r2SCAN gives Ho5SiS5 in C2/m a volume of 23.3 Å³ per atom.

r2SCAN gives ReGe2 (rhenium germanide) in C2/m a spin polarisation of the current, negative for the minority spin of 0.00 %, a lowest plasma frequency of any direction of 1.33 eV, a highest plasma frequency of any direction of 2.44 eV, a resistivity times mean free path of 38.7 10⁻¹⁶ Ω m², a resistivity times mean free path, along the best axis of 24.3 10⁻¹⁶ Ω m² and a resistivity times mean free path, along the worst axis of 60.0 10⁻¹⁶ Ω m².

perturbation theory (r²SCAN) predicts that Hg2ZnTe2S in Cmc2_1 has an electronic permittivity, as AMSET was given it of 10.2.

r²SCAN+rVV10 predicts that a (102)-oriented surface of Zn4Se3S in I-42m has an ionization potential of 6.04 eV.

r2SCAN gives the Ti-Re-Ni compound Ti4Re3Ni in P4/mmm a volume of 14.6 Å³ per atom.

HSE06 predicts that LiAlMo2O8 in P-1 has an energy of formation of -2.26 eV per atom.

r2SCAN predicts that MnIrBr6 (manganese iridium bromide) in C2 has a volume of 28.2 Å³ per atom.

r2SCAN gives Sc3C (scandium carbide) in R-3m a net moment of 0.00 μB per atom.

r²SCAN+rVV10, for the best-conducting or the mean polarisation predicts that NdScSi (neodymium scandium silicide) in I4/mmm (remark: above a zero of ε1 at 0.50 eV that is too damped to count) has an energy of the lowest plasmon for the best-conducting or the mean polarisation of 13.92 eV.

r²SCAN+U gives ZrWO4 (zirconium tungsten oxide) in I4_1/amd a lowest optical vibration of 88 cm⁻¹.

r2SCAN gives La2Pd6Sb (lanthanum palladium antimonide) in R-3m a bulk modulus of 111 GPa.

r2SCAN predicts that Ho3CrO6 (holmium chromium oxide) in R-3 has a shear modulus of 69 GPa and a Young's modulus of 183 GPa.